First-principles data

compound; space group; functional; density of states within about 0.4 eV of the Fermi level [states/eV per atom]; spin polarisation near the Fermi level [%]; largest spin moment on one atom [μB]
trigonal Ru3Co4Ge2Si2; P3m1; r2SCAN meta-GGA; 0.742; -24.61; 2.060